With rev-vdW-DF2, we obtain for AlCl3I adsorbed on Al/Cu-terminated η2-CuAl(001) (axes b < c < a) (remark: some starts fell apart, so it may be short-lived) a minimum bond length from adsorbed-species aluminum to surface copper of 2.31 angstrom, a shortest Al-Al bond length at the adsorbate/surface interface of 3.07 angstrom, a minimum bond length from adsorbed-species chlorine to surface aluminum of 2.31 angstrom, a minimum bond length from adsorbed-species iodine to surface aluminum of 2.83 angstrom, a longest intra-adsorbate Al-Cl bond length of 2.54 angstrom and an adsorbate Al–I bond length of 2.75 angstrom.